## hydrogenated amorphous silicon nitride (a-SiN:H, 20 at.% H, Si44N62H26 supercell), one CO molecule, bottleneck site of one supercell, within a ring formed by 9 Si and 9 N atoms, centred 1.26 Å from the closest atom of the undistorted network, shortest contact O···H = 2.07 Å
transition-state theory on r2SCAN+rVV10 results
remark: not checked against measurements; the glass is a bond-switching model; for the intact gas, which may also react with the glass; uncertain by an order of magnitude or more; a real film may be far more permeable
log10 of the permeability in mol/(m s Pa) (that cell's, dilute gas, 25 °C): -47.9
log10 of the permeability in mol/(m s Pa) (that cell's, dilute gas, 200 °C): -36.1
log10 of the permeability in mol/(m s Pa) (that cell's, dilute gas, 400 °C): -30.1

## low-density non-crystalline SiO2, one triplet O2 molecule, diffusion bottleneck in a single cell, Si8O8 ring, centred 2.37 Å from the closest atom of the pristine glass, closest O···O contact 2.59 Å
transition-state theory on r2SCAN+rVV10 results
remark: not checked against measurements; the glass is a bond-switching model; the search can miss sites where the gas takes an electron or reacts; uncertain by an order of magnitude or more; a real film may be far more permeable
log10 of the permeability in mol/(m s Pa) (that cell's, dilute gas, 25 °C): -20.3
log10 of the permeability in mol/(m s Pa) (that cell's, dilute gas, 200 °C): -18.4
log10 of the permeability in mol/(m s Pa) (that cell's, dilute gas, 400 °C): -17.3
log10 of the permeability in mol/(m s Pa) (that cell's, dilute gas, 900 °C): -16.1